According to PBEsol, the band of the Ru-N stretch of NH bonded to N and Ru (one mode per cell) at the reacting site after the step O-Ru(EtCp)* + N2H4 → O-Ru(NHNH2)* + EtCpH (earlier: Ru(EtCp)(dmpd) binds at O-H and loses dmpd as Hdmpd; dmpd = 2,4-dimethylpentadienyl) on OH-terminated α-cristobalite SiO2(101) with 4.9 single Si-OH groups per nm² (cell area 1.6 nm²) (remark: the product may have lower forms) has a mean length of the bonds involved in the stretch of 1.993 Å.